monoclinic As2Se3 (P21/c, no. 14), interstitial Cu atom (Cu_i), using elemental reference phases for the atomic chemical potentials; r2SCAN+rVV10 with HSE06 band edges (remark: a lower state may be missing; not checked against measurements); midgap formation energy 0.28 eV; most stable charge state with the Fermi level at midgap 1 e
bromellite (BeO), B atom occupying an O lattice site (B_O), using elemental reference phases for the atomic chemical potentials; r2SCAN with HSE06 band edges (remark: not checked against measurements); midgap formation energy 12.38 eV; most stable charge state with the Fermi level at midgap 0.00 e
CuAu-ordered Ga0.5Al0.5As, H atom occupying an As lattice site (H_As), ordered alloy, elemental reference states for all atomic chemical potentials; r2SCAN with HSE06 band edges (remark: not checked against measurements); midgap formation energy 3.41 eV; most stable charge state with the Fermi level at midgap 0.00 e
3C-SiC (F-43m), interstitial Pd, with the pure elements as reservoirs; rev-vdW-DF2 with HSE06 band edges (remark: a lower state may be missing; not checked against measurements); midgap formation energy 7.53 eV; most stable charge state with the Fermi level at midgap 0.00 e
tetragonal TiPbO3 (P4mm, no. 99), interstitial C atom (C_i), under the most favourable growth conditions for the dopant, Δμ_C = 0 eV relative to the elemental phase; r2SCAN with HSE06 band edges (remark: a lower state may be missing; not checked against measurements); midgap formation energy 2.72 eV
HfO2 (P42/nmc, no. 137), Na atom occupying a Hf lattice site (Na_Hf), using elemental reference phases for the atomic chemical potentials; hybrid DFT (HSE06) (remark: a hybrid suits this metal reservoir poorly; not checked against measurements); midgap formation energy 5.97 eV; most stable charge state with the Fermi level at midgap -3 e; ΔEf(q = -1) with the Fermi energy at the VBM 12.26 eV; ΔEf(q = -3) with the Fermi energy at the VBM 15.45 eV
zinc-blende AlAs (F-43m, no. 216), P atom occupying an Al lattice site (P_Al), using elemental reference phases for the atomic chemical potentials; rev-vdW-DF2 with HSE06 band edges (remark: not checked against measurements); midgap formation energy 2.64 eV; most stable charge state with the Fermi level at midgap 1 e
zinc-blende GaSb (F-43m), C on Sb's site, with the pure elements as reservoirs; r2SCAN+rVV10 with HSE06 band edges (remark: an unsure finite-size correction; not checked against measurements); midgap formation energy 2.49 eV; most stable charge state with the Fermi level at midgap -1 e